Be4Se3S (P-43m) by optB88-vdW -> ΔE_mix vs. F-43m BeSe and F-43m BeS 12.91 meV per atom
Be4SeS3 (P-43m) by PBEsol (remark: doubtful: it includes the strain energy of another functional's geometry) -> ΔE_mix vs. F-43m BeSe and F-43m BeS 11.44 meV per atom
Be2SeS (P-4m2) by PET-OMat-S (machine-learned potential) -> ΔE_mix vs. F-43m BeSe and F-43m BeS 15.68 meV per atom